Computed values

PBEsol predicts that MgAg₂SiS₄ (space group I4̄) has a m_e* of 0.22 m_0.
LDA predicts that cubic perovskite calcium titanate (at 6 GPa) has a m_e* of 0.49 m_0.
PBEsol predicts that NaTlO (space group P63mc) (-0.5% biaxial strain in the (0001) plane) has a m_e* of 0.26 m_0.
PBEsol predicts that a two-dimensional structure of ordered ZrSe₁.₅S₀.₅ (+1.5% biaxial strain in its plane) has a m_e* of 0.39 m_0.